Calculated properties

According to r2SCAN, ZnMgSrSi2 (space group P4_2/mmc) has an atomic volume of 20.7 Å3/atom.